| compound | space group | case | measured | method | result |
|---|---|---|---|---|---|
| MoP₆ | Cmmm | - | - | DFT-r2SCAN | density 3.70 g/cm³; cohesive energy 3.94 eV/atom; states at Fermi level 0.03 per eV per atom |
| Fe3AlO6 | Pna21 | - | - | DFT-r2SCAN | density 4.77 g/cm³; energy above competing phases 37 meV/atom; cohesive energy 5.52 eV/atom |
| Na₂CaHfH₈ | I-4 | - | - | DFT-r2SCAN | density 3.20 g/cm³; energy above competing phases -1 meV/atom; cohesive energy 2.87 eV/atom |
| MnAu₃ | P6₃/mmc | - | - | DFT-r2SCAN | density 15.73 g/cm³; energy above competing phases 24 meV/atom; cohesive energy 3.59 eV/atom; states at Fermi level 0.36 per eV per atom |
| LiNi₂Al | I4/mmm | - | - | DFT-r2SCAN | density 5.65 g/cm³; cohesive energy 3.98 eV/atom; states at Fermi level 0.56 per eV per atom |
| Sr2Fe2O5 | Fdd2 | - | - | r2SCAN+U | density 4.79 g/cm³ |
| Hf₂ReMn | Fm-3m | - | - | DFT-PBEsol | density 15.19 g/cm³; states at Fermi level 1.01 per eV per atom |
| cobalt metal | P6₃/mmc | - | Co (hcp, P63/mmc): cohesive energy = 4.39 eV per atom; Co (hexagonal, P63/mmc): density = 8.9 g/cm³ (298 K) | DFT-PBE | density 8.99 g/cm³; energy above competing phases 6 meV/atom; cohesive energy 5.01 eV/atom; states at Fermi level 1.01 per eV per atom |
| RbOsO₃F₃ | R3 | - | - | DFT-r2SCAN | density 4.65 g/cm³; energy above competing phases -64 meV/atom; cohesive energy 4.36 eV/atom |
| ScNiSi | P-62m | - | - | DFT-r2SCAN | density 4.99 g/cm³; cohesive energy 5.29 eV/atom; states at Fermi level 0.472 per eV per atom |
| Ce₃Si | Pm-3m | - | - | DFT-r2SCAN | density 7.58 g/cm³; energy above competing phases 15 meV/atom; cohesive energy 4.55 eV/atom; states at Fermi level 1.80 per eV per atom |
| KZr2F9 | P-3m1 | - | - | DFT-PBE | density 2.46 g/cm³; energy above competing phases -12 meV/atom; cohesive energy 5.59 eV/atom |
| BaMnSi₂O₆ | P2₁ | - | - | r2SCAN+U | density 3.63 g/cm³ |
| BaFeCu₅Sb₂ | P4/mmm | - | - | r2SCAN+rVV10 | density 7.28 g/cm³; energy above competing phases 108 meV/atom; cohesive energy 3.91 eV/atom; states at Fermi level 0.23 per eV per atom |
| thallous tungstate | C2 | - | Tl2WO4 (hexagonal): density = 7.854 g/cm³ | DFT-PBE | density 7.20 g/cm³; energy above competing phases -170 meV/atom; cohesive energy 5.22 eV/atom |
| BaRu₂O₆ | F222 | - | - | r2SCAN+rVV10 | density 5.94 g/cm³; energy above competing phases 52 meV/atom; cohesive energy 5.27 eV/atom |
| U₂TaC₂ | C2/m | no spin | - | DFT-r2SCAN | density 15.89 g/cm³; cohesive energy 7.26 eV/atom; states at Fermi level 1.068 per eV per atom |
| SrNiF₆ | R-3m | - | - | DFT-r2SCAN | density 4.48 g/cm³; energy above competing phases -153 meV/atom; cohesive energy 4.21 eV/atom |
| cubic caesium silver iron chloride | - | - | - | DFT-r2SCAN | density 3.92 g/cm³; energy above competing phases -7 meV/atom; cohesive energy 3.23 eV/atom |
| LaAgAl2 | Cmcm | - | - | DFT-r2SCAN | density 5.41 g/cm³; cohesive energy 3.91 eV/atom; states at Fermi level 0.572 per eV per atom |
| Cs₃NaTe | Pnma | no spin | - | DFT-PBE | density 2.31 g/cm³; cohesive energy 1.67 eV/atom |
| YCuGe | P63mc | - | - | DFT-PBE | density 6.49 g/cm³; energy above competing phases -54 meV/atom; cohesive energy 4.52 eV/atom; states at Fermi level 0.21 per eV per atom |
| TaNbOs | Cmmm | - | - | DFT-r2SCAN | density 15.58 g/cm³; energy above competing phases 37 meV/atom; cohesive energy 7.83 eV/atom; states at Fermi level 0.59 per eV per atom |
| HfZr₂Rh₃Bi₃ | Imm2 | - | - | r2SCAN+D4 | density 11.05 g/cm³; energy above competing phases -1 meV/atom |
| La3Cu2Br2 | P-3m1 | - | - | DFT-r2SCAN | density 6.15 g/cm³; energy above competing phases 48 meV/atom; cohesive energy 4.14 eV/atom; states at Fermi level 0.65 per eV per atom |
| YWN3 | R3c | - | - | DFT-r2SCAN | density 8.55 g/cm³; cohesive energy 6.47 eV/atom |
| kieserite (MgSO₄·H₂O) | - | - | density = 2.57 g/cm³ (monoclinic, 298 K) | DFT-PBE | density 2.46 g/cm³; energy above competing phases -26 meV/atom; cohesive energy 4.40 eV/atom |
| WBr2Cl2 | P2/c | - | - | DFT-r2SCAN | density 4.61 g/cm³; cohesive energy 3.41 eV/atom |
| Li₄Cu₇S₇ | P3m1 | - | - | DFT-r2SCAN | density 4.16 g/cm³; energy above competing phases 37 meV/atom; cohesive energy 3.66 eV/atom; states at Fermi level 0.43 per eV per atom |
| Nb₂AuC | P6₃/mmc | - | - | DFT-r2SCAN | density 10.95 g/cm³; energy above competing phases -8 meV/atom; states at Fermi level 0.51 per eV per atom |
| Ce₆CoBi₂ | P2₁/c | - | - | DFT-r2SCAN | density 7.52 g/cm³; cohesive energy 4.17 eV/atom; states at Fermi level 0.83 per eV per atom |
| K₂FeTcS₄ | P4₂22 | - | - | r2SCAN+rVV10 | density 3.20 g/cm³; cohesive energy 4.11 eV/atom; states at Fermi level 0.562 per eV per atom |